Computed values

Compound	Space group	Theory	Longitudinal speed of sound in a polycrystal [km/s]	Transverse speed of sound in a polycrystal [km/s]	Elastic Debye temperature [K]
Zr$_{2}$TaMo$_{3}$	P2/m	DFT-PBEsol	4.982	2.321	300.5
TaVIr$_{2}$O$_{8}$	Immm	DFT-PBEsol	6.393	3.111	472.6